Calculated properties

triclinic C4H6N4O3Se2 (P-1) was studied in HSE06+D3(BJ), where its formation enthalpy equals -0.12 eV/atom. hexagonal Sc6CuTeSe (P-62m) was studied in r²SCAN, where its formation enthalpy equals -0.76 eV/atom. Ti3Ag3Au (Amm2) was studied in MACE-MPA-0 (machine-learned potential), where its formation enthalpy equals -0.11 eV/atom. Within SCAN, Cu2CoAl3 (P4/mmm) (remark: doubtful: it includes the strain energy of another functional's geometry) is found to have a formation enthalpy of -0.46 eV/atom. Within PBEsol, orthorhombic Zr2HgAl (Cmmm) is found to have a formation enthalpy of -0.39 eV/atom. Within PBEsol, tetragonal Ca2TaCo4Si3 (P-4m2) is found to have a formation enthalpy of -0.50 eV/atom. Within r²SCAN, TaCu5 (P4/mmm) is found to have a formation enthalpy of 0.07 eV/atom. Within WC, orthorhombic V2Cu3Pd3 (Fmmm) (remark: doubtful: it includes the strain energy of another functional's geometry) is found to have a formation enthalpy of -0.02 eV/atom. CsCl-type plutonium monoantimonide was studied in TM, where its formation enthalpy equals -0.84 eV/atom. In experiments on PuSb (Fm-3m), the formation enthalpy is -150 kJ/mol (298 K). tetragonal Mg2SiTe4 (I-42m) was studied in optPBE-vdW, where its formation enthalpy equals -0.52 eV/atom. monoclinic VReSe3Te (Pm) was studied in vdW-DF2 (remark: doubtful: it includes the strain energy of another functional's geometry), where its formation enthalpy equals -0.19 eV/atom. tetragonal Ta4Fe2NiPtSn4 (I-4) was studied in HSE06, where its formation enthalpy equals -0.14 eV/atom. Within PBEsol, monoclinic Y6P3As2Bi (C2/m) is found to have a formation enthalpy of -1.49 eV/atom. In4Sb2Se9 (Cm) was studied in r²SCAN+rVV10 (remark: doubtful: it includes the strain energy of another functional's geometry), where its formation enthalpy equals -0.54 eV/atom. monoclinic ZrPtNi3Pd (Cm) (Cm ordering, 42% unlike pairs) was studied in PBEsol, where its formation enthalpy equals -0.49 eV/atom. rhombohedral Pb2ZnSnS4 (R-3m) was studied in optB86b-vdW (remark: doubtful: it includes the strain energy of another functional's geometry), where its formation enthalpy equals -0.60 eV/atom. Hf4C3O (Cmmm) was studied in MACE-MPA-0 (machine-learned potential), where its formation enthalpy equals -1.50 eV/atom. CsCdInCl6 (P312) was studied in optPBE-vdW, where its formation enthalpy equals -1.53 eV/atom. Within PET-OMAD-S (machine-learned potential), cubic Cs2AgRhCl6 (Fm-3m) is found to have a formation enthalpy of -1.22 eV/atom. rhombohedral La3Y3Pd8 (R3) was studied in PET-OMAD-S (machine-learned potential), where its formation enthalpy equals -0.85 eV/atom. orthorhombic CuSn3Zn2O6 (Cmm2) was studied in vdW-DF-cx (remark: doubtful: it includes the strain energy of another functional's geometry), where its formation enthalpy equals -1.07 eV/atom. Within PET-MAD-S 1.6 (machine-learned potential), rhombohedral SnSe (tin selenide) (R-3m) (remark: doubtful: it includes the strain energy of another functional's geometry) is found to have a formation enthalpy of -0.41 eV/atom. Measurements on SnSe (Pnma) find a formation enthalpy of -88.7 kJ/mol (298.15 K). Within PBEsol, trigonal Mg2TiO4 (magnesium orthotitanate) (P-3m1) is found to have a formation enthalpy of -2.90 eV/atom. Measurements on Mg2TiO4 (Fd-3m) find a formation enthalpy of -2164 kJ/mol (298 K). trigonal Ga5Sb3N7As (P3m1) was studied in r²SCAN (remark: doubtful: it includes the strain energy of another functional's geometry), where its formation enthalpy equals 0.07 eV/atom. Within SCAN, monoclinic Al6N2P3Sb (Pm) (remark: doubtful: it includes the strain energy of another functional's geometry) is found to have a formation enthalpy of -0.65 eV/atom. Within HSE06+D3(BJ), MgCd2ZnO4 (Pmm2) (remark: doubtful: it includes the strain energy of another functional's geometry) is found to have a formation enthalpy of -1.48 eV/atom. trigonal RbNaPb2Bi2 (P3m1) was studied in HSE06, where its formation enthalpy equals -0.25 eV/atom. BaHOBr (P63mc) was studied in r²SCAN, where its formation enthalpy equals -2.26 eV/atom. Within HSE06+D3(BJ), triclinic Ta2SnS6 (P-1) (remark: doubtful: it includes the strain energy of another functional's geometry) is found to have a formation enthalpy of -0.91 eV/atom. Hf2Sn2S7Se (P3m1) was studied in vdW-DF3-opt2 (remark: doubtful: it includes the strain energy of another functional's geometry), where its formation enthalpy equals -1.09 eV/atom. triclinic Ag3AuSe6 (P-1) was studied in PBEsol (remark: doubtful), where its formation enthalpy equals 0.01 eV/atom. Within HSE06, orthorhombic ordered MgS0.6Se0.4 (Immm) (remark: doubtful: it includes the strain energy of another functional's geometry) is found to have a formation enthalpy of -1.51 eV/atom.